Simulation summary

HfMo7 (space group #12)
functional: r²SCAN
formation energy: -0.04 eV per atom

KSc2Ta3O2N3 (space group #156)
functional: r²SCAN
formation energy: -1.98 eV per atom

Hf3SiN (space group #63)
functional: r²SCAN
formation energy: -1.25 eV per atom

LiTa3N4 (space group #164)
functional: r²SCAN
formation energy: -1.12 eV per atom